First-principles data

crystal & symmetry & case & functional & remark & result \\
\hline
vacuum-separated Hf₀.₅Zr₀.₅O₂ (100) slab containing 6 cation planes and constructed from the nonpolar orthorhombic structure (space group Pbcn) & - & indexed on a 4.9 × 5.7 × 5.2 Å cell, Hf and Zr in alternate planes, at -1.5% biaxial strain, bare & PBEsol on r2SCAN+rVV10 geometries & not checked against measurements; it may have no barrier to the lower form; only metastable & γ_surf (mean of both faces, relative to the equally strained crystal) 1.93 J/m2; energy with respect to strain-free monoclinic bulk (P21/c) 729.1 meV per cation; magnitude of the vacuum potential step across the slab 0.39 eV \\
a free-standing (110) film of 8 cation layers cut from polar orthorhombic (Pca21) ZrO2 & - & polar axis c, with 1 × (O replaced by 2 F) on each face per 37 Å² cell & PBEsol on r2SCAN+rVV10 geometries & not checked against measurements & γ_surf (mean of both faces, relative to the crystal and free HF and H2O at 0 K) 0.29 J/m2; excess energy over the bulk monoclinic (P21/c) polymorph and free HF and H₂O molecules at 0 K 137.6 meV per cation; E_rel of the parent crystal (reference: bulk monoclinic P21/c) 52.3 meV per cation; oxygen-to-fluorine substitution energy of the bare film per O replaced by 2 F (reactant HF, byproduct H₂O, negative if favorable) -2.859 eV; magnitude of the vacuum potential step across the slab 0.00 eV \\
a free-standing (010) film of 6 cation layers cut from monoclinic (P21/c) HfO2 & - & bare & r2SCAN on r2SCAN+rVV10 geometries & not checked against measurements & γ_surf (mean of both faces) 1.56 J/m2; excess energy over the monoclinic bulk crystal (space group P21/c) 428.5 meV per cation; magnitude of the vacuum potential step across the slab 0.00 eV \\
WSi₂(211) surface & I4/mmm & outer planes as cut: Si/W/Si/Si at depths of 0.0/0.5/1.0/1.4 Å, axes: 3.2 × 3.2 × 7.9 Å & r2SCAN+rVV10//rev-vdW-DF2 & not checked against measurements & γ_surf 2.76 J/m2 \\
PtSi & Pnma & (101) surface, outer planes as cut: Si/Si/Si/Pt at depths of 0.0/0.8/1.5/1.6 Å, axes: 5.7 × 3.6 × 6.0 Å & rev-vdW-DF2 & not checked against measurements & γ_surf (at mid-range chemical potentials) 1.69 J/m2; γ_surf (Si-poor limit) 1.83 J/m2; γ_surf (Si-rich limit) 1.55 J/m2 \\
free-standing (01-11) film of 6 cation layers cut from hexagonal (P-3m1) La2O3 & - & indexed on a 3.9 × 3.9 × 6.1 Å cell, 2×1 cell, with 5 HF taken up on each face per 55 Å² cell & r2SCAN on r2SCAN+rVV10 geometries & not checked against measurements & γ_surf (mean of both faces, relative to the crystal and free HF at 0 K) -2.10 J/m2; energy relative to the bulk hexagonal (P-3m1) phase and free HF at 0 K -596.6 meV per cation; total-energy change on adsorption per HF added to the pristine slab (negative if stabilizing) -1.945 eV \\
VAl₃(101) surface & I4/mmm & outer planes as cut: Al/Al/V/Al at depths of 0.0/0.9/1.7/2.6 Å, axes: 3.8 × 3.8 × 8.3 Å & RPBE//rev-vdW-DF2 & not checked against measurements & γ_surf (at mid-range chemical potentials) 1.68 J/m2 \\
freestanding GaN thin film with (101̄0) orientation and 6 cation layers derived from the wurtzite structure (P63mc) & - & 2×1 cell, with 2 HCl taken up on each face per 33 Å² cell & r2SCAN on r2SCAN+rVV10 geometries & not checked against measurements & γ_surf (mean of both faces, relative to the crystal and free HCl at 0 K) -0.91 J/m2; ΔE vs. bulk WZ (P63mc) + free HCl at 0 K -156.8 meV per cation; total-energy change on adsorption per HCl added to the pristine slab (negative if stabilizing) -2.875 eV \\